Computed values

DFT-HSE06 predicts that KNbS2 in P63/mmc has a calculated E_gap of 1.4 eV.